Computed values

* Sc2CS in R3m, No. 160, neutral C monovacancy, vs. pure elements, 28 atoms/cell: MACE-MPA-0 (machine-learned potential) defect formation enthalpy ΔHf 0.07 eV
* NbN (niobium(III) nitride) in I41md, No. 109, neutral H at an interstitial site, nitrogen-rich, 36 atoms/cell: MACE-MPA-0 (machine-learned potential) defect formation enthalpy ΔHf 0.46 eV
* beta-germanium(II) telluride, neutral Te monovacancy, germanium-rich, 32 atoms/cell: r2SCAN defect formation enthalpy ΔHf 2.46 eV
* Mg2TiGeO6 in R3, No. 146, neutral Ge-on-Mg antisite (site 2 of 2), vs. pure elements, 40 atoms/cell: PBEsol defect formation enthalpy ΔHf 4.63 eV